When Mg3CTe (space group Pm-3m) (+0.8% biaxial strain in the (001) plane) is calculated with PBEsol, the lowest zone-center optical phonon frequency (negative if imaginary) is 113.0 1/cm. When F4 Na1 Sc1 (space group R-3m) (uniaxially strained by +2.4% along [0001], zero transverse strain) is calculated with PBE, the E(ε) − E(0) is 1.073 meV atom⁻¹ and the longitudinal stress in uniaxial tension (+) or compression (−) is 1.849 GPa. We ran PBE on N2 Nb1 Ti1 (space group P4/mmm) (in the HfNbN$_{2}$ lattice) and found that its density of states within about 0.2 eV of the Fermi energy is 0.553 states/eV per atom and its average band velocity magnitude at E$_{F}$ is 6.784 10⁵ m/s. We ran GFN1-xTB (tight binding) on wurtzite AlP (uniaxially strained by +2% along [1-100], zero transverse strain) (remark: without LO-TO splitting) and found that its highest optical phonon frequency at Γ is 360 1/cm.